compound & case & functional & remark & E(adsorbed products) − E(separated reactants) [eV] \\
\hline
a-HfO$_{2}$ (6.7 OH/nm²) & reaction HfCl4 → HfCl3* + Cl* at a full inhibitor layer of HCOOH (bound by HCOOH + OH* → CHO2* + H2O; 6.7 per nm²), lateral cell area: 1.19 nm² & rev-vdW-DF2//r²SCAN+rVV10 & not checked against measurements; one patch of a glass that a learned potential made; other bonds change too & 0.53 \\